Simulation summary

Within DFT (r2SCAN), a Ta-on-Cd substitution in cadmium indium oxide CdIn2O4 (I41/amd) (1/4 substitution) is found to have a lattice constant a of 6.599 Å, a c of 9.346 Å, an average distance from the impurity site to the 4 nearest atoms of 1.881 Å and a lattice volume change on a per-atom basis of 3.675 %.
ordered YSc3Al0.5Ga0.5N5 (C2) was studied in DFT (r2SCAN), where its conduction-band effective mass equals 0.32 mₑ.
Within DFT (r2SCAN), the strontium calcium zinc nitride SrCa2ZnN (P4/mmm) is found to have a lattice constant a of 4.873 Å and a c of 5.244 Å.
intermetallic CoPd2Ni (R3m) was studied in PET-OMat-S (machine-learned potential) (remark: without LO-TO splitting), where its maximum zone-center phonon frequency (no LO-TO splitting) equals 270 cm-1.
the copper aluminum sulfide Cu2AlS3 (Cm) was studied in hybrid DFT (HSE06), where its calculated E_gap equals 0.00 eV.
Within DFT (PBEsol), intermetallic MgCuIn4 (I4/mcm) is found to have a mean density of states in a window of roughly ±0.4 eV centred on EF of 0.322 states/eV per atom.
A (11-20) slab of indium bismuth telluride InBiTe2 (R-3m) (4.5 Å thick) was studied in v2-sregTM, where its electron affinity (EA) equals 3.88 eV.
Within r2SCAN+D4, InSbTe3 (P2/m) is found to have a calculated E_gap of 0.00 eV.
intermetallic ScCoPtGa (F-43m) was studied in PET-OMat-S (machine-learned potential), where its compression modulus equals 150 GPa.
Within DFT (r2SCAN), intermetallic RuRh3(1 0 0) surface (I4/mmm) (5.7 Å thick) (remark: doubtful) is found to have a mean density of states in a window of roughly ±0.2 eV centred on EF of 1.444 states/eV per atom.
The neutral Ge vacancy (site 2 of 3) in yttrium copper gallium germanide Y2Cu3GaGe4 (P-4m2) (30-atom supercell, referenced to the pure elements) was studied in rev-vdW-DF2 (remark: doubtful: it includes the strain energy of another functional's geometry), where its defect formation enthalpy ΔHf equals 0.54 eV.
The (11-20) surface of AlGeO3 (P-31m) (4.8 Å film) was studied in DFT (r2SCAN), where its valence band maximum below the vacuum level equals 7.64 eV.
Cu5Sb (C2/m) was studied in DFT (PBEsol), where its cell volume per atom equals 13.2 Å³/atom.
intermetallic LaY2In (I-4m2) was studied in hybrid DFT (HSE06) (remark: doubtful: it includes the strain energy of another functional's geometry), where its E_f equals -0.30 eV per atom.
The neutral Rb vacancy (11-fold site) in rubidium cobalt iodide Rb2CoI4 (P21/m) (28-atom supercell) was studied in LDA+U, where its total spin moment per cell equals 11 μB and its largest local spin magnetic moment μ_spin equals 2.397 μB.
ordered Ba0.5Sr0.5CaZnN2 (Amm2) was studied in DFT-LDA, where its E_f equals -1.00 eV per atom.
Within HSEsol, intermetallic Y2RuNi (Fm-3m) is found to have a calculated E_gap of 0.00 eV.
Within mBEEF, intermetallic Mg3Y3Pt2Al(10-10) surface (P-62m) (6.4 Å thick) (remark: doubtful) is found to have a mean density of states in a window of roughly ±0.2 eV centred on EF of 0.689 states/eV per atom.
Within r2SCAN+SOC, an As-on-Nb substitution in beta-Nb2C (1/18 substitution) is found to have an energy of substitution of 3.48 eV.
scheelite-type CsTcO4 was studied in DFT (PBEsol), where its E_f equals -1.78 eV per atom.
Within PET-OMat-S (machine-learned potential), the neutral Te vacancy (site 1 of 6) in cadmium mercury telluride Cd5HgTe6 (P1) (24-atom supercell, referenced to the pure elements) is found to have a defect formation enthalpy ΔHf of 2.34 eV.
ordered WAl0.5In0.5O4 (C2/c) was studied in DFT (PBEsol), where its E_f equals -2.15 eV per atom.
Within hybrid DFT (HSE06), RbTlIn2I3Cl (Pm) (remark: doubtful) is found to have a directionally averaged hole effective mass (harmonic mean) of 0.465 mₑ.
Within r2SCAN+D3(BJ), a two-dimensional crystal of platinum selenide PtSe4 (P21/c) (thickness of 2 layers) is found to have a mean nearest-neighbour (NN) spacing of 2.379 Å, a vertical height h between the lowest and highest atoms of 10.44 Å and an average interlayer distance d of 6.624 Å.